Relaxed structures from a DFT study of an N dangling bond (backed by two Si and one Ga) near the interface of Si3N4 on the polar faces of GaN

They can include metastable forms and reference structures, such as a clean host or a free molecule. Learned potentials proposed many of the starting structures, and made any amorphous part.

A reaction's end (Ga75H22N146Si50, charge +1), relaxed in r2SCAN:
293
Lattice="11.4786 0 0 -0.4415 11.4701 0 -0.2932 -0.2245 23.9293" pbc="T T T"
H 7.246 10.301 0.026
N 10.159 1.229 0.45
N 0.031 6.627 0.547
N 9.182 4.401 0.691
N 1.684 0.432 0.848
N 6.992 1.965 0.801
N 3.837 2.712 0.843
N 0.76 3.563 0.841
N 6.129 4.979 0.765
N 2.166 8.856 0.832
N 10.537 9.634 0.785
N 4.301 11.091 0.785
N 3.055 5.774 0.868
N 8.302 7.353 0.928
N 5.263 8.078 0.893
N 7.417 10.403 1.015
Ga 8.737 2.497 1.252
Ga 10.133 7.838 1.345
Ga 9.231 10.971 1.318
Ga 6.528 0.272 1.446
Ga 0.401 1.678 1.362
Ga 5.691 3.171 1.407
Ga 10.949 4.873 1.421
Ga 4.751 6.261 1.411
Ga 1.783 7.028 1.362
Ga 0.84 10.181 1.385
Ga 3.371 0.9 1.457
Ga 2.581 4.084 1.465
Ga 7.843 5.559 1.458
Ga 3.916 9.336 1.49
Ga 6.997 8.613 1.557
N 0.355 1.74 3.344
N 8.796 2.502 3.274
N 10.967 4.831 3.344
N 10.105 7.846 3.31
N 9.22 10.937 3.301
N 6.532 0.195 3.402
N 3.472 0.946 3.41
N 5.654 3.26 3.37
N 2.568 4.001 3.411
N 7.874 5.548 3.38
N 4.815 6.316 3.383
N 1.692 7.089 3.351
N 3.909 9.363 3.411
N 0.814 10.123 3.364
N 7.002 8.611 3.463
Ga 1.68 0.449 3.985
Ga 10.09 1.236 3.991
Ga 7.011 1.995 3.954
Ga 3.902 2.734 4.022
Ga 0.802 3.508 3.997
Ga 9.208 4.267 3.977
Ga 6.101 5.029 4.016
Ga 3.025 5.808 3.975
Ga -0.052 6.603 4.01
Ga 8.35 7.334 4.012
Ga 2.122 8.86 4.015
Ga 10.529 9.644 3.969
Ga 7.454 10.426 4.001
Ga 5.229 8.082 4.053
Ga 4.344 11.155 4.051
N 7.006 1.986 5.931
N 9.213 4.275 5.934
N 3.023 5.806 5.945
N 10.528 9.645 5.935
N 1.687 0.457 5.97
N 10.094 1.223 5.967
N 3.904 2.742 5.977
N 0.809 3.509 5.964
N 6.114 5.032 5.961
N -0.066 6.584 5.961
N 8.343 7.343 5.957
N 5.227 8.095 5.991
N 2.132 8.873 5.968
N 7.453 10.412 5.958
N 4.345 11.157 5.999
Ga 6.561 0.207 6.593
Ga 3.453 0.965 6.608
Ga 0.38 1.73 6.618
Ga 8.758 2.495 6.576
Ga 5.675 3.244 6.586
Ga 2.584 4.026 6.585
Ga 10.975 4.794 6.577
Ga 7.882 5.554 6.558
Ga 4.785 6.3 6.593
Ga 1.714 7.084 6.586
Ga 10.101 7.876 6.595
Ga 7.003 8.623 6.57
Ga 3.896 9.369 6.607
Ga 0.809 10.143 6.606
Ga 9.213 10.904 6.599
N 8.753 2.5 8.538
N 5.667 3.237 8.543
N 10.986 4.8 8.537
N 7.88 5.565 8.499
N 4.792 6.289 8.545
N 1.719 7.086 8.534
N 10.108 7.906 8.55
N 6.997 8.625 8.519
N 6.551 0.194 8.561
N 3.457 0.966 8.573
N 0.389 1.728 8.635
N 2.588 4.024 8.552
N 3.893 9.356 8.551
N 0.817 10.137 8.588
N 9.212 10.901 8.57
Ga 9.201 4.305 9.123
Ga -0.053 6.61 9.133
Ga 8.333 7.353 9.117
Ga 5.236 8.081 9.137
Ga 1.736 0.415 9.235
Ga 10.055 1.217 9.158
Ga 6.987 1.979 9.185
Ga 3.903 2.752 9.212
Ga 0.841 3.553 9.187
Ga 6.129 5.018 9.153
Ga 3.021 5.807 9.194
Ga 2.14 8.851 9.219
Ga 7.438 10.39 9.184
Ga 4.327 11.136 9.173
Ga 10.545 9.674 9.279
N 8.346 7.375 11.034
N 10.057 1.233 11.145
N 9.2 4.338 11.051
N 6.143 4.983 11.108
N 3.008 5.802 11.143
N -0.055 6.637 11.055
N 5.246 8.047 11.075
N 4.277 11.093 11.112
N 6.998 1.959 11.158
N 3.898 2.754 11.17
N 0.837 3.55 11.241
N 2.147 8.832 11.18
N 7.428 10.393 11.157
N 1.725 0.415 11.272
N 10.556 9.741 11.321
Ga 0.379 1.725 11.461
Ga 6.476 0.154 11.719
Ga 8.762 2.575 11.703
Ga 10.947 4.886 11.657
Ga 7.868 5.624 11.718
Ga 4.802 6.254 11.706
Ga 10.089 7.891 11.734
Ga 6.997 8.581 11.704
Ga 5.672 3.219 11.777
Ga 1.679 7.048 11.82
Ga 3.935 9.28 11.755
Ga 3.509 0.965 11.871
Ga 2.631 4.061 11.93
Ga 9.118 10.97 11.878
Ga 0.924 10.073 12.024
H 3.706 1.104 13.448
H -0.216 1.258 13.381
N 6.104 0.006 13.551
N 8.996 2.933 13.552
N 10.799 5.202 13.587
N 8.087 5.765 13.633
N 5.016 6.1 13.601
N 9.997 7.818 13.63
N 6.986 8.276 13.592
H 0.477 1.104 13.667
N 1.404 7.123 13.74
N 4.059 8.679 13.745
N 2.955 4.275 13.8
N 9.032 -0.019 13.938
N 5.581 3.128 13.869
H -0.004 4.541 14.002
N 1.56 9.807 13.966
H 6.551 3.384 14.093
Si 9.162 4.568 14.085
H 4.262 9.615 14.132
Si 8.402 7.414 14.155
Si 5.497 7.607 14.199
Si -0.216 6.839 14.272
Si 4.562 4.649 14.361
H 0.455 2.657 14.489
Si 2.388 8.327 14.488
H 9.317 10.944 14.498
Si 5.612 1.33 14.594
Si 6.96 11.163 14.621
Si 8.838 1.709 14.727
N 0.554 3.41 15.15
N 7.265 1.369 15.287
Si 2.183 3.912 15.273
Si 0.893 10.575 15.273
N 1.51 0.799 15.481
N 9.202 4.313 15.75
N 10.67 10.63 15.697
N 3.364 2.731 15.844
N 4.658 0.453 15.903
N 10.113 1.827 15.907
N 5.694 7.642 15.907
N 8.469 7.851 15.859
N 6.59 10.166 15.928
N -0.387 6.784 16.018
N 4.707 4.824 16.09
Si 10.615 3.456 16.185
N 2.803 8.037 16.174
Si -0.109 0.785 16.317
Si 3.02 1.169 16.273
H 9.028 5.096 16.367
N 1.954 5.255 16.397
Si 7.039 8.579 16.449
Si 9.803 7.574 16.907
Si 4.377 7.918 16.906
N 1.297 10.032 16.909
Si 5.274 10.856 16.927
Si 4.535 3.332 16.985
H 6.432 2.063 17.08
Si 3.447 5.387 17.209
Si 0.502 5.749 17.161
Si -0.359 10.181 17.32
N 4.25 9.569 17.532
N 11.079 4.201 17.619
Si 2.516 9.159 17.616
N 5.691 2.352 17.723
H 6.813 6.032 17.84
N 2.58 1.344 17.915
N -0.141 0.301 18.021
N 10.304 8.9 17.952
N 9.398 6.42 18.093
N 4.065 6.691 18.105
N 6.852 0.112 18.177
N 3.489 3.991 18.196
N 7.086 8.758 18.158
H 2.075 0.589 18.354
N 0.606 6.74 18.594
H 8.721 2.131 18.709
Si 7.926 5.977 18.801
Si 2.668 2.719 18.937
Si 7.37 10.351 18.889
N 9.649 2.194 19.12
Si 10.062 3.875 19.061
Si 5.905 1.264 19.16
N 8.357 4.412 19.342
N 2.107 8.841 19.342
Si 10.36 0.673 19.438
Si 10.568 6.501 19.38
N 8.978 10.661 19.51
Si 6.503 8.114 19.727
Si 10.107 9.284 19.659
Si 4.279 6.266 19.834
N 4.974 -0.082 19.954
N 1.301 3.015 19.97
Si 1.607 7.257 19.951
N 3.823 2.281 20.107
N 10.932 4.966 20.081
N 5.428 4.888 20.167
N 2.567 5.849 20.276
N 7.498 6.848 20.252
N 9.898 7.757 20.326
N 4.894 7.913 20.278
N 6.64 9.743 20.324
N 6.403 2.461 20.374
Si 7.116 4.026 20.444
N 2.141 0.31 20.507
Si 1.128 4.642 20.62
N -0.029 9.878 20.606
Si 1.717 10.054 20.593
Si 3.775 0.726 20.8
Si 4.895 3.355 20.757
Si 4.78 9.724 20.812
N 10.989 0.924 21.145
Si 1.13 1.587 21.061
H -0.388 10.691 21.125
Si 8.693 7.36 21.479
H 0.165 8.223 21.528
N 0.705 7.358 21.567
N 3.135 9.868 21.684
Si 7.26 10.085 21.925
N 8.363 0.277 22.152
N 7.362 4.294 22.18
N 0.775 4.821 22.328
N 8.205 8.736 22.327
N 4.512 3.628 22.413
N 9.547 6.016 22.368
N 5.528 10.138 22.411
H 7.56 0.819 22.496
N 4.076 0.932 22.475
Si 9.801 1.251 22.509
N 1.674 2.291 22.543
N 10.119 3.026 22.525
H 5.49 6.114 22.563
Si -0.162 6.229 22.654
Si 8.968 4.388 22.843
Si 5.783 4.717 22.944
Si 0.379 3.344 23.048
Si 4.05 10.821 22.965
Si 3.426 2.398 23.051
H 1.93 8.631 23.739
H 10.173 9.396 23.693
H 7.953 7.284 23.846
H 5.009 7.909 23.802

A reaction's end (Ga75H22N146Si50, charge +1), relaxed in r2SCAN:
293
Lattice="11.4786 0 0 -0.4415 11.4701 0 -0.2932 -0.2245 23.9293" pbc="T T T"
H 7.227 10.308 0.032
N 10.159 1.23 0.446
N 0.033 6.629 0.543
N 9.181 4.403 0.689
N 1.685 0.434 0.838
N 6.99 1.966 0.794
N 3.838 2.714 0.842
N 0.761 3.566 0.838
N 6.126 4.98 0.762
N 2.166 8.858 0.832
N 10.538 9.636 0.783
N 4.298 11.095 0.79
N 3.056 5.777 0.859
N 8.302 7.355 0.928
N 5.263 8.08 0.896
N 7.414 10.406 1.018
Ga 8.734 2.499 1.256
Ga 10.133 7.841 1.348
Ga 9.231 10.971 1.32
Ga 0.402 1.679 1.363
Ga 5.691 3.171 1.413
Ga 10.949 4.874 1.422
Ga 4.748 6.264 1.416
Ga 1.784 7.031 1.367
Ga 0.84 10.184 1.387
Ga 6.527 0.278 1.456
Ga 3.367 0.904 1.464
Ga 2.582 4.089 1.467
Ga 7.842 5.561 1.46
Ga 3.915 9.338 1.497
Ga 6.997 8.614 1.562
N 0.355 1.744 3.337
N 8.794 2.507 3.27
N 10.966 4.835 3.34
N 10.106 7.849 3.309
N 9.219 10.94 3.298
N 6.531 0.201 3.406
N 3.471 0.952 3.41
N 5.653 3.263 3.37
N 2.569 4.006 3.408
N 7.873 5.551 3.379
N 4.813 6.319 3.384
N 1.692 7.092 3.351
N 3.908 9.367 3.414
N 0.814 10.126 3.361
N 7.001 8.615 3.465
Ga 1.679 0.453 3.988
Ga 10.091 1.24 3.99
Ga 7.011 2 3.962
Ga 3.9 2.739 4.029
Ga 0.802 3.512 3.997
Ga 9.209 4.271 3.981
Ga 6.1 5.033 4.02
Ga 3.023 5.81 3.983
Ga -0.052 6.605 4.014
Ga 8.351 7.337 4.014
Ga 2.12 8.865 4.02
Ga 10.53 9.649 3.973
Ga 7.455 10.43 4.005
Ga 5.228 8.085 4.056
Ga 4.341 11.16 4.057
N 7.006 1.992 5.932
N 9.214 4.279 5.933
N 3.021 5.81 5.948
N 10.529 9.651 5.935
N 1.686 0.462 5.961
N 10.093 1.229 5.955
N 3.902 2.749 5.98
N 0.809 3.515 5.954
N 6.114 5.037 5.962
N -0.066 6.587 5.961
N 8.344 7.348 5.955
N 5.226 8.099 5.991
N 2.129 8.88 5.97
N 7.454 10.418 5.958
N 4.341 11.164 6.002
Ga 6.56 0.213 6.592
Ga 3.444 0.972 6.617
Ga 0.38 1.737 6.619
Ga 8.762 2.498 6.581
Ga 5.673 3.249 6.59
Ga 2.576 4.029 6.597
Ga 10.979 4.793 6.587
Ga 7.884 5.558 6.56
Ga 4.783 6.304 6.597
Ga 1.711 7.09 6.59
Ga 10.103 7.881 6.595
Ga 7.004 8.627 6.569
Ga 3.893 9.373 6.607
Ga 0.809 10.156 6.616
Ga 9.217 10.916 6.602
N 8.758 2.504 8.537
N 5.668 3.243 8.546
N 10.993 4.796 8.542
N 7.881 5.573 8.499
N 4.789 6.295 8.546
N 1.717 7.094 8.534
N 10.11 7.909 8.548
N 6.998 8.63 8.515
N 6.547 0.2 8.558
N 3.444 0.976 8.578
N 0.393 1.735 8.597
N 2.578 4.026 8.56
N 3.892 9.36 8.55
N 0.82 10.159 8.593
N 9.218 10.916 8.566
Ga 9.206 4.308 9.12
Ga 6.13 5.025 9.15
Ga -0.054 6.606 9.134
Ga 8.336 7.361 9.116
Ga 5.237 8.087 9.133
Ga 10.089 1.237 9.182
Ga 6.994 1.984 9.181
Ga 3.899 2.761 9.209
Ga 0.834 3.523 9.237
Ga 3.014 5.808 9.194
Ga 2.132 8.864 9.214
Ga 7.447 10.4 9.167
Ga 4.316 11.146 9.153
Ga 1.707 0.452 9.28
Ga 10.549 9.683 9.27
N 9.197 4.348 11.046
N 8.348 7.386 11.037
N 10.07 1.256 11.123
N 6.143 4.994 11.104
N 3.008 5.811 11.144
N -0.06 6.642 11.057
N 5.252 8.056 11.077
N 7.437 10.398 11.139
N 4.271 11.098 11.098
N 6.991 1.957 11.16
N 3.9 2.768 11.177
N 0.829 3.537 11.239
N 2.142 8.838 11.175
N 1.728 0.441 11.288
N 10.562 9.748 11.308
Ga 10.959 4.875 11.646
Ga 6.475 0.146 11.675
Ga 8.775 2.572 11.683
Ga 7.872 5.63 11.704
Ga 4.799 6.258 11.698
Ga 10.096 7.906 11.729
Ga 7.005 8.597 11.693
Ga 3.927 9.283 11.733
Ga 3.508 0.978 11.82
Ga 5.678 3.231 11.773
Ga 1.674 7.056 11.81
Ga 9.141 11.007 11.823
Ga 0.349 1.728 11.853
Ga 2.601 4.065 11.92
Ga 0.929 10.108 12.005
H 0.188 1.534 13.389
N 6.053 -0.114 13.514
H 3.954 1.173 13.471
N 8.934 2.966 13.538
N 10.785 5.206 13.582
N 8.074 5.793 13.626
N 5.02 6.115 13.603
N 9.999 7.833 13.635
N 6.988 8.328 13.607
N 1.399 7.124 13.737
N 4.043 8.681 13.733
N 5.583 3.137 13.848
N 2.957 4.275 13.795
N 9.038 -0.003 13.884
H -0.025 4.539 13.998
N 1.559 9.815 13.959
H 6.554 3.36 14.092
Si 9.14 4.585 14.075
Si 8.403 7.427 14.141
H 4.238 9.628 14.094
Si 5.488 7.633 14.171
Si 4.567 4.649 14.343
Si -0.219 6.836 14.262
H 0.437 2.662 14.439
H 9.329 10.959 14.433
Si 5.496 1.275 14.491
Si 2.374 8.334 14.475
Si 6.962 11.177 14.489
Si 8.819 1.72 14.68
N 0.546 3.394 15.148
N 7.224 1.323 15.189
Si 0.867 10.587 15.247
Si 2.173 3.899 15.258
N 1.492 0.796 15.494
N 9.193 4.33 15.742
N 10.639 10.636 15.677
N 3.366 2.716 15.832
N 4.622 0.41 15.889
N 10.069 1.832 15.894
N 5.676 7.738 15.888
N 8.477 7.822 15.867
N -0.377 6.779 16.015
N 6.744 10.236 15.99
N 4.72 4.82 16.077
Si 10.601 3.456 16.164
N 2.796 8.044 16.17
Si -0.13 0.801 16.274
Si 2.985 1.164 16.273
H 9.035 5.116 16.358
N 1.961 5.244 16.395
Si 7.066 8.511 16.486
H 7.384 10.816 16.549
Si 9.826 7.564 16.907
Si 4.356 7.93 16.909
N 1.265 10.021 16.891
Si 4.542 3.323 16.959
Si 5.178 10.892 16.983
H 6.423 2.032 17.053
Si 3.458 5.378 17.196
Si 0.507 5.736 17.154
Si -0.385 10.196 17.3
N 4.226 9.571 17.549
N 11.072 4.194 17.608
Si 2.474 9.152 17.605
N 5.688 2.325 17.698
H 6.822 6.048 17.836
N 2.575 1.335 17.919
N 10.288 8.911 17.943
N -0.165 0.314 17.998
N 9.405 6.421 18.096
N 4.077 6.686 18.093
N 6.836 0.099 18.183
N 3.508 3.982 18.184
N 7.078 8.765 18.172
H 2.015 0.604 18.334
N 0.608 6.74 18.586
H 8.698 2.146 18.75
Si 7.935 5.979 18.801
Si 2.688 2.711 18.929
Si 7.358 10.349 18.939
Si 10.064 3.876 19.049
N 9.641 2.199 19.124
Si 5.872 1.289 19.172
N 8.359 4.416 19.338
N 2.101 8.84 19.338
Si 10.358 0.681 19.429
Si 10.576 6.496 19.383
N 8.971 10.666 19.512
Si 6.497 8.102 19.747
Si 10.107 9.283 19.653
Si 4.278 6.257 19.827
Si 1.606 7.255 19.946
N 4.979 -0.099 19.954
N 1.338 3.015 19.977
N 3.882 2.25 20.06
N 10.942 4.957 20.072
N 5.431 4.887 20.16
N 2.57 5.847 20.265
N 7.502 6.844 20.254
N 9.9 7.757 20.323
N 4.887 7.904 20.28
N 6.633 9.727 20.349
N 6.421 2.467 20.373
Si 7.123 4.034 20.447
N 2.142 0.311 20.505
Si 1.137 4.639 20.619
N -0.033 9.884 20.598
Si 1.712 10.055 20.589
Si 3.778 0.711 20.799
Si 4.906 3.353 20.755
Si 4.771 9.713 20.827
N 10.989 0.927 21.138
Si 1.132 1.586 21.062
H -0.393 10.699 21.114
Si 8.701 7.356 21.483
H 0.167 8.219 21.522
N 0.708 7.355 21.559
N 3.13 9.869 21.684
Si 7.257 10.079 21.948
N 8.361 0.271 22.155
N 7.361 4.301 22.18
N 0.78 4.819 22.323
N 8.207 8.73 22.329
N 4.506 3.627 22.403
N 9.553 6.012 22.362
N 5.52 10.131 22.421
H 7.563 0.813 22.511
N 4.078 0.933 22.47
Si 9.801 1.251 22.514
N 1.675 2.289 22.543
N 10.12 3.026 22.521
H 5.481 6.111 22.556
Si -0.156 6.227 22.657
Si 8.969 4.387 22.845
Si 5.778 4.718 22.945
Si 0.38 3.344 23.048
Si 4.045 10.824 22.975
Si 3.425 2.397 23.055
H 1.932 8.632 23.74
H 10.177 9.397 23.692
H 7.952 7.287 23.847
H 5.007 7.911 23.805

A reaction's end (Ga75H22N146Si50, charge +1), relaxed in r2SCAN:
293
Lattice="11.4786 0 0 -0.4415 11.4701 0 -0.2932 -0.2245 23.9293" pbc="T T T"
H 7.247 10.305 0.024
N 10.161 1.231 0.447
N 0.033 6.631 0.545
N 9.183 4.404 0.687
N 1.687 0.434 0.837
N 6.993 1.967 0.794
N 3.84 2.715 0.842
N 0.762 3.567 0.84
N 6.133 4.982 0.764
N 2.168 8.859 0.831
N 10.54 9.637 0.784
N 4.304 11.092 0.785
N 3.058 5.778 0.859
N 8.306 7.357 0.928
N 5.266 8.08 0.893
N 7.419 10.406 1.013
Ga 8.735 2.501 1.257
Ga 9.234 10.972 1.322
Ga 0.406 1.679 1.363
Ga 5.694 3.173 1.411
Ga 10.95 4.876 1.422
Ga 4.752 6.264 1.414
Ga 1.787 7.031 1.366
Ga 10.136 7.843 1.351
Ga 0.843 10.185 1.387
Ga 6.531 0.277 1.451
Ga 3.372 0.903 1.459
Ga 2.585 4.09 1.467
Ga 7.846 5.563 1.461
Ga 3.918 9.338 1.494
Ga 6.999 8.616 1.56
N 0.358 1.745 3.338
N 8.797 2.509 3.27
N 10.969 4.837 3.34
N 10.108 7.851 3.311
N 9.222 10.942 3.299
N 6.535 0.201 3.402
N 3.475 0.952 3.406
N 5.656 3.265 3.369
N 2.572 4.007 3.408
N 7.877 5.553 3.38
N 4.816 6.32 3.383
N 1.695 7.093 3.351
N 3.911 9.368 3.412
N 0.817 10.128 3.361
N 7.004 8.616 3.463
Ga 1.683 0.454 3.987
Ga 10.093 1.242 3.99
Ga 7.013 2.001 3.959
Ga 3.903 2.739 4.027
Ga 0.805 3.514 3.996
Ga 9.212 4.273 3.982
Ga 6.104 5.034 4.019
Ga 3.026 5.811 3.983
Ga -0.049 6.606 4.015
Ga 8.354 7.339 4.014
Ga 2.123 8.866 4.019
Ga 10.534 9.651 3.974
Ga 7.457 10.431 4.005
Ga 5.231 8.086 4.055
Ga 4.345 11.161 4.054
N 7.009 1.995 5.93
N 9.218 4.282 5.933
N 3.024 5.811 5.948
N 10.532 9.654 5.936
N 1.69 0.464 5.96
N 10.095 1.232 5.956
N 3.905 2.75 5.979
N 0.812 3.518 5.953
N 6.118 5.039 5.962
N -0.063 6.588 5.962
N 8.347 7.35 5.955
N 5.229 8.101 5.99
N 2.133 8.881 5.97
N 7.456 10.42 5.958
N 4.344 11.166 5.998
Ga 6.561 0.217 6.59
Ga 3.449 0.973 6.616
Ga 0.384 1.739 6.617
Ga 8.764 2.502 6.58
Ga 5.676 3.251 6.589
Ga 2.579 4.031 6.596
Ga 10.982 4.795 6.588
Ga 7.887 5.56 6.56
Ga 4.786 6.306 6.596
Ga 1.715 7.091 6.59
Ga 10.106 7.883 6.594
Ga 7.006 8.629 6.568
Ga 3.898 9.376 6.607
Ga 0.814 10.158 6.614
Ga 9.218 10.919 6.601
N 8.76 2.51 8.536
N 5.671 3.247 8.545
N 10.996 4.799 8.544
N 7.884 5.576 8.501
N 4.792 6.296 8.546
N 1.721 7.096 8.536
N 10.114 7.911 8.548
N 7 8.631 8.515
N 6.548 0.205 8.555
N 3.449 0.977 8.576
N 0.396 1.738 8.594
N 2.58 4.028 8.559
N 3.897 9.364 8.55
N 0.825 10.159 8.592
N 9.217 10.92 8.568
Ga 9.208 4.312 9.125
Ga -0.049 6.609 9.135
Ga 8.34 7.363 9.116
Ga 5.239 8.089 9.133
Ga 10.091 1.245 9.174
Ga 6.996 1.988 9.183
Ga 3.901 2.762 9.209
Ga 0.836 3.524 9.236
Ga 6.134 5.027 9.152
Ga 3.018 5.808 9.193
Ga 2.14 8.865 9.214
Ga 7.44 10.403 9.163
Ga 4.321 11.15 9.164
Ga 1.713 0.455 9.274
Ga 10.551 9.686 9.259
N 8.356 7.391 11.037
N 10.07 1.267 11.119
N 9.201 4.355 11.054
N 6.151 4.998 11.108
N 3.01 5.809 11.143
N -0.054 6.646 11.061
N 5.253 8.055 11.075
N 7.423 10.4 11.134
N 4.278 11.102 11.106
N 6.997 1.967 11.158
N 3.901 2.769 11.172
N 0.828 3.536 11.241
N 2.153 8.84 11.18
N 1.729 0.444 11.277
N 10.561 9.756 11.306
Ga 10.963 4.878 11.649
Ga 6.478 0.162 11.704
Ga 8.774 2.579 11.691
Ga 7.877 5.638 11.714
Ga 4.802 6.259 11.699
Ga 10.102 7.911 11.725
Ga 7.004 8.596 11.694
Ga 3.942 9.289 11.743
Ga 3.508 0.98 11.839
Ga 0.352 1.724 11.848
Ga 5.676 3.233 11.77
Ga 1.683 7.056 11.811
Ga 9.123 11.016 11.776
Ga 2.603 4.062 11.917
Ga 0.936 10.115 11.977
H 0.193 1.51 13.386
N 6.073 -0.04 13.532
H 3.865 1.159 13.46
N 8.939 2.974 13.546
N 10.798 5.213 13.592
N 8.101 5.807 13.639
N 5.016 6.102 13.599
N 10.024 7.861 13.64
N 6.999 8.299 13.591
N 1.417 7.12 13.741
N 4.078 8.671 13.745
N 5.558 3.141 13.849
N 2.936 4.273 13.797
N 8.97 0.053 13.884
H -0.011 4.545 14.003
N 1.598 9.797 13.965
H 6.526 3.37 14.1
Si 9.153 4.59 14.083
Si 8.42 7.446 14.143
H 4.28 9.613 14.118
Si 5.517 7.605 14.188
Si 4.546 4.647 14.343
Si -0.203 6.842 14.267
H 9.321 11.058 14.31
H 0.424 2.641 14.438
Si 5.506 1.305 14.52
Si 2.419 8.307 14.479
Si 6.923 11.186 14.609
Si 8.776 1.744 14.701
N 7.197 1.38 15.246
N 0.535 3.365 15.155
Si 2.159 3.892 15.26
Si 0.98 10.558 15.273
H 9.971 9.936 15.428
N 1.462 0.756 15.551
N 9.192 4.314 15.748
N 10.716 10.56 15.728
N 3.333 2.707 15.839
N 4.615 0.418 15.901
N 10.059 1.803 15.909
N 5.73 7.631 15.903
N 8.514 7.933 15.851
N 6.593 10.18 15.925
N -0.381 6.79 16.02
N 4.689 4.809 16.076
Si 10.598 3.441 16.172
N 2.829 8.023 16.172
Si -0.137 0.809 16.322
Si 3 1.154 16.304
H 9.028 5.088 16.378
N 1.94 5.239 16.392
Si 7.05 8.599 16.446
Si 9.82 7.575 16.914
Si 4.408 7.895 16.898
N 1.357 10.032 16.924
Si 5.269 10.856 16.921
H 6.396 2.037 17.044
Si 4.517 3.318 16.969
Si 3.438 5.379 17.197
Si 0.496 5.735 17.158
Si -0.243 10.187 17.443
N 4.283 9.543 17.541
N 11.061 4.192 17.61
Si 2.564 9.128 17.628
N 5.672 2.334 17.705
H 6.814 6.038 17.833
N 2.582 1.343 17.942
N -0.136 0.312 18.018
N 10.334 8.916 17.956
N 9.394 6.432 18.093
N 4.068 6.678 18.098
N 6.852 0.114 18.172
N 3.483 3.986 18.188
N 7.101 8.762 18.156
H 2.14 0.577 18.423
N 0.603 6.733 18.591
H 8.72 2.123 18.685
Si 7.922 5.98 18.799
Si 2.667 2.727 18.946
Si 7.364 10.355 18.888
Si 5.903 1.266 19.148
N 9.64 2.189 19.113
Si 10.056 3.872 19.055
N 8.353 4.413 19.332
N 2.112 8.833 19.343
Si 10.567 6.496 19.382
Si 10.35 0.678 19.454
N 8.976 10.663 19.505
Si 6.504 8.116 19.725
Si 10.093 9.281 19.671
Si 4.281 6.261 19.829
N 4.969 -0.079 19.947
N 1.292 3.015 19.969
Si 1.606 7.249 19.951
N 3.813 2.288 20.12
N 10.926 4.96 20.076
N 5.428 4.888 20.16
N 7.497 6.849 20.25
N 2.567 5.844 20.272
N 9.895 7.754 20.325
N 4.894 7.912 20.27
N 6.638 9.746 20.322
N 6.4 2.462 20.36
Si 7.115 4.025 20.439
N 2.142 0.306 20.512
Si 1.122 4.639 20.621
N -0.027 9.886 20.581
Si 1.727 10.05 20.598
Si 3.777 0.731 20.803
Si 4.896 3.357 20.758
Si 4.78 9.726 20.81
N 10.99 0.923 21.143
Si 1.132 1.588 21.065
H -0.381 10.701 21.102
Si 8.689 7.356 21.482
H 0.159 8.218 21.521
N 0.703 7.357 21.56
N 3.139 9.865 21.685
Si 7.258 10.089 21.924
N 8.363 0.28 22.147
N 7.364 4.291 22.173
N 0.772 4.822 22.325
N 8.208 8.741 22.316
N 4.518 3.63 22.413
N 9.546 6.016 22.365
N 5.528 10.14 22.407
H 7.561 0.821 22.495
N 4.079 0.932 22.475
Si 9.799 1.253 22.52
N 1.677 2.295 22.541
N 10.122 3.025 22.52
H 5.498 6.112 22.558
Si -0.163 6.23 22.66
Si 8.968 4.386 22.842
Si 5.788 4.717 22.947
Si 4.053 10.823 22.97
Si 3.431 2.401 23.053
Si 0.381 3.345 23.05
H 1.935 8.633 23.739
H 10.176 9.398 23.692
H 7.956 7.284 23.847
H 5.01 7.91 23.803
